HSE06 run on CuGe3As4 (Pmn21), (110) slab, film 10.4 angstroms in thickness finished: valence band maximum below the vacuum level = 4.94 eV
r2SCAN run on HfZr2MoN4 (P3m1), neutral Zr-on-Hf antisite, 32-atom cell finished: average outward movement of the atoms coordinating the defect site = 0.027 Å, maximum host-atom displacement Δr_max = 0.034 Å
HSE06+D3(BJ) run on YSc2H3I6 (Cm) finished: compression modulus = 34 GPa
PBEsol run on Rh2NiGe (Fm-3m), (110) surface, 8.3 Å film finished: net spin moment = 0.29 μB per atom
SevenNet-l3i5 (machine-learned potential) run on bismuth orthotantalate (BiTaO4) (P-1), substitutional niobium impurity at the tantalum site (Nb(Ta)) (site 1 of 2), sublattice concentration 1/4 finished: substitutional energy = 1.16 eV
HSE06 run on V2MoGe2 (P4/mbm) finished: theoretical E_gap = 0.00 eV
PBEsol run on Pd2Au5Ag2 (C2/m), (100) slab, film 8.5 angstroms in thickness (remark: doubtful) finished: work function Φ = 4.94 eV
rev-vdW-DF2 run on Pd5Sn (C2/m) finished: density of electronic states g(E) within roughly 0.2 eV on either side of the Fermi level = 0.757 states/eV per atom
PET-OMAD-S (machine-learned potential) run on NaLa2TlTe4 (P2/m), neutral thallium vacancy (V(Tl)), 32-atom cell, chemical potentials of the pure elements finished: defect formation enthalpy ΔHf = 0.75 eV
HISS run on Mn5NiS8 (I-4m2), substitutional copper impurity at the manganese site (Cu(Mn)) (4-fold site), sublattice concentration 1/10 finished: net spin magnetic moment per cell = 22 μB, maximum site-projected spin moment = 4.033 μB
PBEsol run on magnesium orthovanadate (Mg3V2O8) (Cmce), substitutional titanium impurity at the vanadium site (Ti(V)), sublattice concentration 1/4 finished: substitutional energy = 0.93 eV
r2SCAN run on Au2Cu3 (R-3m), (0001) slab, film 10.7 angstroms in thickness finished: E_surf = 1.36 J m-2 [experimental value: Cu0.6Au0.4 (alloy): mean surface energy 0.93 J/m² (1123 K)]